Formula, Case, Theory, Remark, Result
ML SnTe (structure type: SnS), initially polar structure relaxed at +2% armchair strain and fixed zigzag cell length, DFT (LDA), not checked against measurements, armchair lattice constant 4.525 Å; a_zigzag 4.436 Å; vertical centre-to-centre distance between the highest and lowest atoms 3.09 Å; polar shift of the metal sublattice along the armchair direction 0.109 Å; in-plane polarization P_2D 126 pC/m; Z_eff per metal atom over its polar displacement 7.2 e
an SnS-type monolayer of GeSe, "at -2% biaxial strain, relaxed from a polar start", r2SCAN+rVV10, not checked against measurements, armchair lattice constant 4.523 Å; a_zigzag 3.697 Å; vertical centre-to-centre distance between the highest and lowest atoms 2.58 Å; polar shift of the metal sublattice along the armchair direction 0.518 Å; armchair component of the 2D stress (tension taken as positive) -0.88 N/m; zigzag-direction 2D stress (positive in tension) -1.57 N/m
ML GeS (structure type: SnS), initially polar structure relaxed at -2% zigzag strain and fixed armchair cell length, DFT-r2SCAN, not checked against measurements, armchair lattice constant 4.690 Å; a_zigzag 3.465 Å; vertical centre-to-centre distance between the highest and lowest atoms 2.62 Å; polar shift of the metal sublattice along the armchair direction 0.729 Å; in-plane polarization P_2D 577 pC/m; Z_eff per metal atom over its polar displacement 4.0 e
ML SnSe (structure type: SnS), relaxed from an initially polar configuration at a biaxial strain of -2%, DFT (LDA), not checked against measurements; it has no polar well, armchair lattice constant 4.113 Å; a_zigzag 4.114 Å; vertical centre-to-centre distance between the highest and lowest atoms 2.76 Å; polar shift of the metal sublattice along the armchair direction -0.001 Å; armchair component of the 2D stress (tension taken as positive) -2.01 N/m; zigzag-direction 2D stress (positive in tension) -2.01 N/m